- tetragonal ordered Zn$_{0.5}$Cd$_{0.5}$S (P$\bar{4}$m2): PBE+U energy of mixing from CdS and ZnS in the F-43m structure 18.83 meV/atom